* AgScSnO4 (I-4): MS1 formation enthalpy -1.79 eV atom⁻¹
* InGa5ScN7 (R3m): r²SCAN formation enthalpy -0.68 eV atom⁻¹
* CuC2N2Te2 (P-1): r2SCAN+D4 (remark: doubtful: it includes the strain energy of another functional's geometry) formation enthalpy 0.44 eV atom⁻¹
* HfNbSnS6 (R3): HSE06+D3(BJ) formation enthalpy -1.15 eV atom⁻¹